First-principles data

1. HfZrO4 in Pc, Sc on Hf's site next to interstitial H, polar orthorhombic phase, Hf and Zr in alternate (001) planes, charge +1, C1 symmetry, local vibrational mode: the highest of 3, mainly a stretch of O-H: r2SCAN (remark: the neighbours' giving way would lower it by roughly 3%) v = 0 → 1 transition wavenumber in this mode's one-dimensional anharmonic potential 3299 cm-1, ν_anh(0→2) 6379 cm-1, anharmonic v = 0 → 1 transition wavenumber on deuteration (H → D) 2442 cm-1, ν(H)/ν(D) (anharmonic) 1.351, relative anharmonic shift from the harmonic wavenumber -5.9 %
2. Si, vacancy-H pair (Va(Si)–H(i)), charge 0, Cs symmetry, local vibrational mode: the highest of 3, mainly a stretch of Si-H: r2SCAN v = 0 → 1 transition wavenumber in this mode's one-dimensional anharmonic potential 2068 cm-1, ν_anh(0→2) 4039 cm-1, anharmonic v = 0 → 1 transition wavenumber on deuteration (H → D) 1505 cm-1, ν(H)/ν(D) (anharmonic) 1.374, relative anharmonic shift from the harmonic wavenumber -4.3 %
3. α-quartz SiO2, P-H pair (P(Si)–H(i)), charge 0, C1 symmetry, local vibrational mode: the highest of 6, mainly a stretch of P-H: r2SCAN v = 0 → 1 transition wavenumber in this mode's one-dimensional anharmonic potential 2359 cm-1, ν_anh(0→2) 4638 cm-1, anharmonic v = 0 → 1 transition wavenumber on deuteration (H → D) 1709 cm-1, ν(H)/ν(D) (anharmonic) 1.380, relative anharmonic shift from the harmonic wavenumber -3.4 %